Calculated properties

## CaCu5-type YCu5 (space group P6/mmm), neutral Cu vacancy (8-fold site), 36-atom cell, Cu-rich
r²SCAN results
formation enthalpy: 1.3 eV

## β-Ge3N4 (space group #176), neutral oxygen in an interstitial position (O(i)), Ge-rich limit, 28-atom supercell
GGA-PBE results
remark: doubtful: it includes the strain energy of another functional's geometry
formation enthalpy: 1.2 eV